Computed values

amorphous indium zinc oxide with an atomic In:Zn ratio of 1:5, In atom (bonded to 5 O; 3.64 Å from the defect) at an O vacancy (charge 0; the missing O was bonded to 1 In and 3 Zn; nearest metals Zn at 1.7 Å, Zn at 1.7 Å, Zn at 1.7 Å, In at 2.5 Å and In at 3.4 Å) by LAK on r²SCAN geometries (remark: such values missed their lab check, which had only other elements; a learned potential made the glass) → ¹¹⁵In quadrupole coupling C_Q (eQV_zz/h) -291 MHz